First-principles data

Calculations on SrCa4Sb4 (Cmce) with r²SCAN+rVV10 yield an energy of formation of -1.18 eV/atom.
With r²SCAN+U, we obtain for FeO(OH) (Fdd2) an energy of formation of -1.47 eV/atom. When FeO(OH) (goethite (α), Pnma) is measured, the formation enthalpy is -559.3 kJ/mol, or -1.449 eV/atom (298 K).
Calculations on Eu3TlC (Pm-3m) with r2SCAN yield an energy of formation of -0.12 eV/atom.
With r2SCAN, we obtain for SrAc2O4 (I-42d) an energy of formation of -3.35 eV/atom.
With r2SCAN, we obtain for Mg3Ru (Pm-3m) an energy of formation of 0.05 eV/atom.
Calculations on Sr3NiTa2O9 (P-3m1) with r²SCAN+U yield an energy of formation of -3.14 eV/atom.
Calculations on Cr2AlC MAX phase (P63/mmc) with PBEsol yield an energy of formation of -0.23 eV/atom.
Calculations on K2HfI6 (P-3m1) with r2SCAN yield an energy of formation of -1.33 eV/atom.